| Formula | Space group | Theory | Mean atomic volume [Å^3/atom] |
|---|---|---|---|
| DyZn | Pm-3m | r2SCAN | 22.2 |
| Li5TaO5 | C2/m | r2SCAN | 9.7 |